First-principles data

r2SCAN+rVV10 with the gap of HSE06, with independent particles run on Ba2OSe [P3121] finished: extinction coefficient k of the film at 193 nm = 1.36, thin-film refractive index (n) at λ = 193 nm = 2.03
r²SCAN run on CsAu3In6 [R-3m] finished: E_form = -0.3 eV/atom
strained cells' stresses (r2SCAN+rVV10) run on RuInGa2 [P21/c], temperature: 300, carriers: holes, doping: 19 finished: longitudinal modulus M passed to AMSET = 203 GPa
r²SCAN run on wurtzite-derived Mg2SbN3 [Cmc21] finished: E_form = -0.5 eV/atom
Boltzmann equation in r2SCAN, with Ga's mass set to 27 run on ordered Ga0.5Al0.5BO3 [R-3], temperature: 300, grain: 20, mass of: Ga, mass: 27.0 finished: off-diagonal share of the phonon thermal conductivity at 300 K from r2SCAN Boltzmann transport with one atomic species assigned a different mass = 1.35 %, Γ_4ph/Γ_total of heat-carrying phonons at 300 K (r2SCAN, BTE, mass of one element changed) = 3.5 %, mean free path Λ50 at which the normalized cumulative κ_lat reaches 0.5 (r²SCAN BTE, one element's mass modified, T = 300 K) = 31.9 nm, lattice thermal conductivity along the a axis at 300 K from the Boltzmann transport equation in r2SCAN with the atomic mass of one element changed = 34.36 W/(m·K), b-axis lattice thermal conductivity at 300 K (BTE, r2SCAN) with the atomic mass of one element changed = 34.36 W/(m·K), κph ∥ c (300 K, phonon BTE, DFT-r2SCAN, modified mass for one element) = 32.17 W/(m·K)
r²SCAN run on Ta3W2Al [P4/mmm] finished: shear modulus G = 94 GPa, elastic modulus (E) = 246 GPa
r2SCAN's bands fitted to HSE06's (with spin-orbit coupling) run on CdSb2 [I4122], temperature: 600, bands: hse06, doping: 19 finished: band gap Eg used in the calculation (HSE06 including spin–orbit interaction, overlap counted as negative) = 0.33 eV
r²SCAN run on DyMg2Rh3 [P-3m1] finished: bulk modulus K = 124 GPa
r²SCAN run on Ca2InPb [Fm-3m], (111)-oriented surface finished: vacuum work function = 3.5 eV
r²SCAN run on MgZnNbO2F3 [Pmn21] finished: D_calc = 5.06 g/cc, E_compound − E_competing phases = 68 meV atom⁻¹, cohesion energy = 5.16 eV/atom
DD-RSH-CAM with spin-orbit coupling run on chalcopyrite CdSiSb2 finished: calculated bandgap difference (lowest direct − fundamental, DD-RSH-CAM) = 0.00 eV
r²SCAN run on Ca7LaPt2 [C2/m] finished: shear modulus G = 9 GPa, elastic modulus (E) = 23 GPa